{"compound": "a-InGaZnO4 at a low density of 5.24 g/cm³", "system": "In atom (bonded to 5 O; 2.75 Å from the defect) at an O vacancy with one H 2.6 Å away (charge -1; as H on metal; the missing O was bonded to 2 In and 2 Zn; the metals nearest to the vacant site are In at 1.6 Å, In at 2.0 Å, Zn at 2.2 Å, Zn at 2.3 Å and Ga at 3.4 Å)", "method": "r²SCAN", "remark": "not checked against measurements; a learned potential made the glass; metals trap two of the electrons, and in HSE06 such forms are almost never as stable as charge +1; without the cell's charged background, about 0.2 eV higher per unit of positive charge; with the core hole its sign may differ", "initial-state In 1s core-level binding energy shift relative to the In average in the defect-free film [eV]": -0.12, "initial-state chemical shift of the In 1s XPS binding energy from the same atom's defect-free value [eV]": -0.05}
{"compound": "amorphous In-Ga-Zn oxide (In:Ga:Zn = 4:1:1)", "system": "In atom (neighbours O at 2.07, 2.15, 2.18 and 2.19 Å; H at 1.82 Å; nearest metal Zn at 2.88 Å; 1.82 Å from the defect) at an O vacancy holding one H (charge -1; as H on metal; the missing O was bonded to 3 In; nearest metals In at 1.4 Å, In at 2.2 Å, In at 2.6 Å, In at 3.6 Å and Ga at 3.8 Å)", "method": "r²SCAN", "remark": "not checked against measurements; a learned potential made the glass; metals trap two of the electrons, and in HSE06 such forms are almost never as stable as charge +1; includes a lasting rearrangement of the glass; without the cell's charged background, about 0.2 eV higher per unit of positive charge; with the core hole its sign may differ", "initial-state In 1s core-level binding energy shift relative to the In average in the defect-free film [eV]": 0.07, "initial-state chemical shift of the In 1s XPS binding energy from the same atom's defect-free value [eV]": 0.64}